Computed values

Calculations on [GeF₅(OH)]2− in water (singlet octahedral complex) with B3LYP-D4/C-PCM with no outer waters yield a length of the O–H bond to the most positive H atom of 0.968 Å, a zero point energy EZP of 62.1 kJ/mol and a number of atoms directly bonded to the germanium atom of 6.